Task: estimate the HSE06 result for a N self-interstitial (N_i) in β-silicon nitride (charge 0, spin 1/2, about Cs symmetry, nucleus: N with 3 Si at 1.71 to 1.74 Å, 3.7 Å from the atom with the most spin, mean of 2 alike).
Answer: isotropic ¹⁴N hyperfine coupling a 5.21 MHz, axial ¹⁴N hyperfine coupling b (A∥ = a + 2b) 1.25 MHz, quadrupole coupling eQVzz/h of ¹⁴N -2.32 MHz, field-gradient asymmetry η 0.25, net spin on the atom (in its Voronoi cell) 0.021 electrons and net s spin on the atom (in its PAW sphere) 0.002 electrons